compound, space group, case, theory, remark, result
(0 0 1)-oriented Ca3CrN3 surface, Cmcm, 12.5 Å film, DFT (LDA), doubtful, net magnetization 0.13 Bohr magnetons per atom
Ca2Rh4Sn3Sb, C222, "Ga substituting for Sn (4-fold site), 1 in 9", DFT (r2SCAN), -, a 6.324 Å; lattice constant b 6.322 Å; unit cell dimension c 10.54 Å; mean distance between the dopant and its 4 nearest neighbours 2.508 Å; volumetric strain based on volume per atom -1.283 %
CaAu4Cd2, I4/mmm, -, r2SCAN+SOC, doubtful: it includes the strain energy of another functional's geometry, ΔEf -0.49 eV/atom
Ba2TiMnSe6, -, "(10-10) film, about 12 Å thick, with Te for the outermost Se", HISS, -, net magnetization 0.30 Bohr magnetons per atom
(0 1 0)-oriented Ni4InSb surface, Cmcm, 8.7 Å film, DFT (r2SCAN), -, workfunction 4.14 eV
RbAg3CdC6N6, P312, "neutral Li interstitial, 34-atom cell, from the pure elements", DFT-PBEsol, -, formation energy -0.29 eV
(1 0 0)-oriented Pt7AlGe2 surface, I4/mmm, 4.0 Å film, hybrid DFT (HSE06), -, DOS within ~0.2 eV of EF 0.380 states/eV per atom
TiFe6Sn6, P6/mmm, "Sb substituting for Sn (site 1 of 3), 1 in 18", DFT (r2SCAN), not the ground state, a 5.324 Å; unit cell dimension c 8.934 Å; mean distance between the dopant and its 6 nearest neighbours 2.681 Å; volumetric strain based on volume per atom 0.179 %
PrNiGe2, Cmcm, -, DFT (r2SCAN), doubtful, DOS within ~0.2 eV of EF 0.708 states/eV per atom
ZrNiCuAl, F-43m, "Au substituting for Cu, 1 in 8", PET-OMat-S (machine-learned potential), -, energy of substitution 0.00 eV
MoGa3, P4_2/mnm, "Zn substituting for Ga (3-fold site), 1 in 24", DFT (r2SCAN), -, a 6.475 Å; unit cell dimension c 7.388 Å; mean distance between the dopant and its 3 nearest neighbours 2.714 Å; volumetric strain based on volume per atom -0.069 %
FeNiAl2, P4/mmm, "Au substituting for Ni, 1 in 8", DFT (r2SCAN), -, a 2.896 Å; unit cell dimension c 5.638 Å; mean distance between the dopant and its 14 nearest neighbours 2.721 Å; volumetric strain based on volume per atom 2.149 %